Calculated properties

formula	space group	system	method	remark	energy of substitution [eV]
1T-tin diselenide	-	substitutional Ti on the Sn site (TiSn), 1/9 substitution	rev-vdW-DF2	-	-1.75
Sn2PtSe6 (tin platinum selenide)	C2/m	substitutional Cl on the Se site (ClSe) (next to 1 Pt and 2 Sn), 1/18 substitution	MS1	doubtful: it includes the strain energy of another functional's geometry	0.14
Cd2Zn6S5Te3	P3m1	Cu substituting for Zn (site 5 of 6), 1 in 18	DFT-LDA	doubtful: it includes the strain energy of another functional's geometry	0.72
BeHgZn2Te4 (beryllium mercury zinc telluride)	I-4	substitutional In on the Zn site (InZn) (site 2 of 2), 1/10 substitution	r2SCAN+D3(BJ)-ATM	doubtful	1.18